{"formula": "Rh₄SmLaSi₄", "sg": "#65", "case": "(010) plane strained biaxially by -0.5%", "xc": "PBEsol", "distance from Rh to its farthest first-shell neighbor [Å]": 2.387, "strain component in the direction normal to (010) [%]": 0.450}
{"formula": "Sn₂Rh", "sg": "#64", "case": "(010) plane strained biaxially by +1%", "xc": "r2SCAN", "distance from Rh to its farthest first-shell neighbor [Å]": 2.932, "strain component in the direction normal to (010) [%]": -0.778}